Simulation summary

Crystal  Case  Theory  Remark  Initial-state O 1s binding-energy shift (relative to its element's mean in the defect-free film) [eV]  Initial-state O 1s binding-energy shift (relative to the same atom without the defect) [eV]
melt-quenched amorphous InGaZnO₄ (quench rate 3 K/ps)  O atom (neighbours Ga at 1.81 Å (which has 4 O), Zn at 1.94 Å (5 O), Zn at 1.99 Å (3 O); 2.85 Å from the defect) at an O vacancy (charge 0; the missing O was bonded to 1 In, 1 Ga and 1 Zn; nearest metals In at 1.7 Å, Zn at 2.0 Å, Ga at 2.1 Å, Zn at 2.8 Å and Ga at 3.1 Å)  DFT (r2SCAN)  not checked against measurements; a learned potential made the glass; it may ionize in a larger cell; with the core hole its sign may differ  -0.33  -0.62